Q: What does DFT (PBE) give for monoclinic ordered Zn0.5Cd0.5O (space group #8) ((010) plane strained biaxially by +1%)?
A: The longest Zn bond length in the first coordination shell is 2.053 Å and the relative change in the (010) interplanar spacing is -1.163 %.

Q: What does DFT (PBE) give for monoclinic MgZnW2O8 (space group #3) (under 4 GPa)?
A: The longest Zn bond length in the first coordination shell is 2.207 Å and the volumetric change is -2.745 %.

Q: What does DFT (PBE) give for orthorhombic MgCd2Zn3O6 (space group #21) ((010) plane strained biaxially by -1%)?
A: The longest Zn bond length in the first coordination shell is 2.026 Å and the relative change in the (010) interplanar spacing is 1.517 %.

Q: What does DFT (PBEsol) give for orthorhombic MgNiZn (space group #74) (-2.25% uniaxial strain parallel to [100])?
A: The longest Zn bond length in the first coordination shell is 2.444 Å and the avg. transverse strain εT is 0.589 %.

Q: What does DFT (PBEsol) give for orthorhombic Cd2ZnTe3 (space group #36) ((010) plane strained biaxially by +1%)?
A: The longest Zn bond length in the first coordination shell is 2.674 Å and the relative change in the (010) interplanar spacing is -0.934 %.

Q: What does DFT (PBE) give for monoclinic PdNi2ZnSb4 (space group #10) ((100) plane strained biaxially by +3%)?
A: The longest Zn bond length in the first coordination shell is 2.937 Å and the relative change in the (100) interplanar spacing is -2.174 %.

Task: estimate the DFT (PBEsol) result for γ-Zn3P2O8 (+1% uniaxial strain parallel to [010]).
Answer: longest Zn bond length in the first coordination shell 2.248 Å and avg. transverse strain εT -0.322 %

Task: estimate the DFT (PBEsol) result for monoclinic HgZnSeTe (space group #3) ((001) plane strained biaxially by +1.5%).
Answer: longest Zn bond length in the first coordination shell 2.809 Å and relative change in the (001) interplanar spacing -1.546 %

Q: What does DFT (PBE) give for ZnAl6SiN8 (space group Pm) (+0.75% biaxial strain in the (010) plane)?
A: The longest Zn bond length in the first coordination shell is 2.087 Å and the relative change in the (010) interplanar spacing is -0.455 %.

Task: estimate the DFT (PBE) result for monoclinic MnZnTe2 (space group #8) ((010) plane strained biaxially by +0.75%).
Answer: longest Zn bond length in the first coordination shell 2.693 Å and relative change in the (010) interplanar spacing -0.624 %

Task: estimate the DFT-LDA result for monoclinic BeCd4Zn3Te8 (space group #6) ((100) plane strained biaxially by -1%).
Answer: longest Zn bond length in the first coordination shell 2.652 Å and relative change in the (100) interplanar spacing 0.899 %

Q: What does r²SCAN+D3(BJ) give for orthorhombic CdSn2ZnO4 (space group #44) (under 1.5 GPa)?
A: The longest Zn bond length in the first coordination shell is 2.014 Å and the volumetric change is -4.167 %.